First-principles data

crystal; space group; system; method; remark; result
niobium disilicide; P6_222; germanium-on-niobium substitution; DFT-r2SCAN; not checked against measurements; "ΔEf relative to the most stable Ge site (Nb-rich limit set by E_f = 0 for a native defect) 6.85 eV; ΔEf relative to the most stable Ge site (Si-rich limit set by E_f = 0 for a native defect) 0.03 eV; formation energy relative to the most stable Ge site, at the midpoint of the chemical potential range 3.44 eV"
gas-phase reaction NHF2 → NF2 + H; -; -; ωB97M-V//PBE0-D3(BJ); not checked against measurements; "bond dissociation enthalpy (BDE) at 298 K 308.0 kJ mol⁻¹; reaction free energy at 298 K and 1 bar 275 kJ mol⁻¹; reaction free energy at 500 K and 1 bar 251 kJ mol⁻¹; reaction free energy at 700 K and 1 bar 227 kJ mol⁻¹"
Ru (0001), bare; -; "tetrakis(ethylmethylamido)hafnium adsorbed on a full inhibitor layer of acetylacetone (enol) (bound by Hacac → C5H7O2* + ½ H2; 2.5 per nm²), supercell area of 1.57 nm²"; rev-vdW-DF2//r2SCAN+rVV10; not checked against measurements; molecular ΔE_ads (negative for binding) -0.99 eV
alpha-quartz SiO2; P3221; interstitial Au, net spin 1 μB at charge 0 and 0 μB at charge -1, in a metastable form at charge 0; DFT-r2SCAN; "one charge is never the lowest (negative U); such values missed their lab check"; "Franck–Condon relaxation energy in charge state 0 after a vertical transition from charge state -1 0.85 eV; dimensionless Huang–Rhys coupling constant S for the defect relaxing in charge state 0 from its charge -1 geometry 24; effective vibrational energy ħΩ of the charge 0 state along the 0/-1 configuration coordinate 25 meV; Franck–Condon relaxation energy in charge state -1 after a vertical transition from charge state 0 0.97 eV; dimensionless Huang–Rhys coupling constant S for the defect relaxing in charge state -1 from its charge 0 geometry 27; effective vibrational energy ħΩ of the charge -1 state along the 0/-1 configuration coordinate 26 meV"
P21/c monoclinic phase of ZrO2 with Te dopants occupying 6.25% of cation sites; -; fully relaxed, single Zr30Te2O64 SQS; r2SCAN+rVV10; not checked against measurements; orientationally averaged ε∞ 4.99
bare β-Si3N4(10-10); -; "Cl atom (in Cl2Hf; bonded to Hf) of reacted HfCl4 (split into Cl2Hf (on N and Si) and 2 × Cl (on Si)), coverage 0.76 per nm²"; r2SCAN on r2SCAN+rVV10 geometries; other products may be lower; "atoms-in-molecules (AIM) charge on Cl in the ground state -0.61 e; atoms-in-molecules (AIM) charge on Cl with the core vacancy present and its charge counted 0.10 e; core-hole-induced increase in the adsorbate's Bader electron count (overestimates CT) 0.34"
gas-phase dissociation WEtCl5⁻ → WCl5⁻ + C2H5; -; -; ωB97M-V//ωB97X-D3(BJ); "not checked against measurements; far from the other functionals"; ΔE_diss(0 K) 1.19 eV
4H-SiC; P63mc; interstitial Ti, net spin 3 μB at charge +1 and 2 μB at charge 0; HISS; the spin is unsure; "mass-weighted structural difference ΔQ = (Σ mi ΔR_i²)^½ between charge states +1 and 0 0.79 amu^½ Å; largest single-atom relaxation between charge states +1 and 0 0.07 angstrom"
amorphous HfO2 film surface with an areal OH density of 6.7/nm²; -; "H2 adsorbed on a full inhibitor layer of trimethoxy(propyl)silane (bound by Si(nPr)(OMe)3 + H* → SiC5H13O2* + CH4O; 2.5 per nm²), cell footprint 1.19 nm², gas pressure set to 10 Pa"; transition-state theory on optB88-vdW//r2SCAN+rVV10; "r2SCAN+rVV10 missed its lab check on layers' densities and losses; one patch of a glass that a learned potential made; the reference surface relaxed to a lower form"; log₁₀ of the equilibrium fractional surface coverage of the undissociated molecule at 250 °C, reactions excluded -6.6
amorphous InGaZnO4 (cooled at 270 K/ps); -; O atom (bonded to 3 Ga and 1 Zn at 1.89 to 2.12 Å), defect-free, quenched sample 8; DFT-r2SCAN; "such values missed their lab check; a learned potential made the glass"; "oxygen-17 quadrupolar coupling C_Q 3.10 MHz; asymmetry parameter of the nuclear quadrupole interaction 0.31"
splitting of RhCl(PF3)2* into RhCl(PF3)* and PF3* on the (111) face of rhodium with preadsorbed chlorine at 6.4 × 10¹⁴ cm⁻²; -; A = 1.57 nm²; rev-vdW-DF2; "the saddle has no imaginary mode on a rigid slab; the saddle is mainly another motion than the bond's breaking"; "Rh-P bond length in the transition state (breaking bond) 3.70 angstrom; net adsorbate charge at the transition state from Bader analysis -0.06 e; ZPE correction to Ea,fwd -0.04 eV"
the reaction Ru(C2H4)Cl(CO)3* → RuCl(CO)3* + C2H4* on Al-terminated RuAl(100); -; -; RPBE//rev-vdW-DF2; this method puts whole depositions too far uphill; ΔrE for separately adsorbed species -0.78 eV
SiF* → F* + Si* on Mo(110); -; -; harmonic transition-state theory on RPBE//rev-vdW-DF2; -; "200 °C forward rate constant, log10(k/s⁻¹) 0.2; 300 °C forward rate constant, log10(k/s⁻¹) 2.4; 400 °C forward rate constant, log10(k/s⁻¹) 3.9; log10 of the reverse reaction rate per site in s⁻¹ at unit coverages and 300 °C 6.3"
substitutional F on the O site in amorphous In-Zn-O (In:Zn = 2:1); -; O site, d(In–O) = 2.04, 2.05, 2.11 Å in the defect-free cell; DFT-HSE06; "a learned potential made the glass; not checked against measurements; one site in one model"; "O vacancy filling energy relative to ½F2 (q = 0 empty, q = +1 filled, EF at the CBM, negative if exothermic) -4.23 eV; O vacancy filling energy relative to ½F2 (q = +2 empty, q = +1 filled, EF at the CBM, negative if exothermic) -4.05 eV"
rutile-structured TiO2; -; (001) thin film, +3% in-plane biaxial strain, I-4 structure, parent rutile axes a ≤ b; PBEsol on r2SCAN+rVV10 geometries; this method missed its lab check; "ε∞,aa 6.58; ε∞ (E ∥ b) 6.58; high-frequency dielectric constant along c 8.49"
amorphous-phase In2O3; -; "In atom (neighbours O at 2.05, 2.13, 2.16, 2.17 and 2.37 Å; H at 1.93 Å; nearest metal In at 3.03 Å; 1.93 Å from the defect) at interstitial H (charge -1; as H on metal; nearest metals In at 1.9 Å, In at 2.0 Å, In at 2.9 Å, In at 3.0 Å and In at 3.2 Å)"; HSE06 on r2SCAN geometries; "such values missed their lab check, which had only other elements; a learned potential made the glass; usually not the lowest form at this charge"; "¹¹⁵In nuclear quadrupole coupling constant (C_Q) 262 MHz; asymmetry parameter of the nuclear quadrupole interaction 0.73"
gas-phase dissociation InCl(NMe2)2⁻ → InCl(NMe2) + NMe2⁻; -; -; ωB97M-V//ωB97X-D3(BJ); not checked against measurements; ΔE_diss(0 K) 3.01 eV
amorphous-phase Ga2O3; -; "O atom (bonded to 3 Ga; 3.66 Å from the defect) at interstitial H (charge -1; as a hydroxyl; nearest metals Ga at 2.4 Å, Ga at 2.5 Å, Ga at 2.5 Å, Ga at 2.6 Å and Ga at 2.7 Å)"; LAK on r2SCAN geometries; "such values missed their lab check; a learned potential made the glass; metals trap two of the electrons, and in HSE06 such forms are almost never as stable as charge +1; includes a lasting rearrangement of the glass"; oxygen-17 quadrupolar coupling C_Q 5.78 MHz
wurtzite AlN with Zn on 16.7% of the cation sites and Si on 16.7% of the cation sites; -; (0001) film at -3% biaxial strain, one quasi-random Al32Zn8Si8N48 cell; DFT-r2SCAN; the same calculation in r2SCAN+rVV10 missed its lab check; kt^2 1.3 %
gaseous MoCl4(NEt2); -; name: tetrachloro(diethylamido)molybdenum; B2GP-PLYP-D3(BJ)//ωB97X-D3(BJ); "not checked against measurements; the ion is at best metastable"; adiabatic ionisation energy 7.81 eV
(110) surface of NiAl with 4.3 terrace Br per nm²; -; etch step *AlBr + *Br → AlBr2(g) (the Al is an adatom, and takes Br from the terrace), cell area 0.92 nm²; rev-vdW-DF2//r2SCAN+rVV10; not checked against measurements; "reaction energy with the adsorbed products as the final state -0.27 eV; reaction energy with the product kept adsorbed in its lowest-energy geometry found -0.32 eV"
m-phase ZrO2 (P21/c) containing indium at 3.12% and tantalum at 3.12% of all cations; -; fully relaxed, single Zr30InTaO64 SQS; r2SCAN+rVV10; -; "mean In charge state from Bader partitioning, positive for electron loss 2.04 e; mean Zr charge state from Bader partitioning, positive for electron loss 2.68 e; mean Ta charge state from Bader partitioning, positive for electron loss 3.03 e; mean O charge state from Bader partitioning, positive for electron loss -1.34 e"
dissociation of adsorbed CH3NH2 into adsorbed CH3 and NH2 on the Al-terminated Al3Ti(110) surface; -; -; rev-vdW-DF2; -; "C-N bond length in the transition state (breaking bond) 2.29 angstrom; imaginary frequency of the transition state (magnitude, rigid slab) 599 cm-1; net adsorbate charge at the transition state from Bader analysis -0.61 e; ZPE correction to Ea,fwd -0.21 eV"
gaseous BMe2(OAc); -; name: (acetato)dimethylborane; r2SCAN-D4//ωB97X-D3(BJ); "not checked against measurements; the ion is at best metastable; a dipole-bound anion wouldn't show in this basis"; EA_ad -0.22 eV
N-doped Ir(111)/bilayer graphene coincidence interface; -; solute density one per 0.83 nm², 13:16 coincidence cell, 13.9° rotation, graphene strained by -0.5% and -0.5%; RPBE+D4; "not checked against measurements; an idealized interface, with no sites tried inside the graphene"; lowest segregation energy, referenced to an interstitial site in bulk Ir (negative values favour segregation) -3.24 eV
Mg/Ta co-substituted wurtzite AlN with cation-site fractions of 25% Mg and 12.5% Ta; -; (0001) film, biaxial strain ε = +3%, one quasi-random cation arrangement in an Al30Mg12Ta6N48 cell; DFT-PBEsol; not checked against measurements; longitudinal acoustic velocity along c (open circuit) 6.94 km/s
two-atom system of uncharged B and Mo in free space; -; lowest-energy spin-unrestricted solution found; scalar-relativistic r2SCAN; -; "net number of unpaired spins at a separation of 0.125 Å 1; net number of unpaired spins at a separation of 0.15 Å 1; net number of unpaired spins at a separation of 0.2 Å 1; net number of unpaired spins at a separation of 0.25 Å 1; net number of unpaired spins at a separation of 0.3 Å 1; net number of unpaired spins at a separation of 0.35 Å 1"
Mg_Ga+H near the a-SiO2/a-InGaZnO4 interface (model 2); -; at a depth of 3.9 Å in amorphous InGaZnO4 from interface 1; HISS; "one site in one model; a metastable level in HSE06; the glass itself may hold the carrier; the same calculation in HSE06 missed its lab check"; (+1/0) charge transition level above the a-InGaZnO4 VBM 0.94 eV
Pb3Ba5; I4/mcm; cell and coordinates from the r²SCAN meta-GGA; DFT-r2SCAN; "the structure isn't fully relaxed; its Fermi surface is small, so slight doping could change this greatly"; "Sharvin conductance per unit area through the (001) plane 0.0262 ×10¹⁵ S/m²; Sharvin conductance per unit area through the (100) plane 0.0506 ×10¹⁵ S/m²; Sharvin conductance per unit area through the (110) plane 0.0524 ×10¹⁵ S/m²; Sharvin conductance per unit area through the (101) plane 0.0485 ×10¹⁵ S/m²; Sharvin conductance per unit area through the (111) plane 0.0508 ×10¹⁵ S/m²"
polar orthorhombic (Pca21) ZrO2 with Sb on 12.5% of the cation sites and compensating vacancies on 3.12% of the O sites; -; stress-free, one quasi-random Zr28Sb4O62 cell, uniform polarization reversal with oxygen crossing the cation planes, through Pbcm; DFT (LDA); "the same calculation in r2SCAN+rVV10 missed its lab check; real films switch at far lower fields"; "intrinsic switching field from the maximum slope of the energy path, forward 13.9 MV/cm; ideal coercive field from the steepest point of the switching energy profile, backward 12.4 MV/cm"
gaseous NI2⁺; -; triplet, cation of: nitrogen diiodide; PBE0-D3(BJ)//ωB97X-D3(BJ); "the singlet is spin-contaminated, so the true gap may differ much; a ground state's spin is unsure"; singlet–triplet splitting ΔEST (singlet minus triplet, no ZPE) 0.06 eV
NiSi; Pnma; interstitial Si; RPBE + transition-state theory with r2SCAN vibrations; "the same calculation in r2SCAN missed its lab check on diffusion in compounds; its lowest form is Si on Ni's site plus Ni interstitial"; log10 Dd ∥ b (defect diffusivity in cm²/s, T = 300 °C) -11.0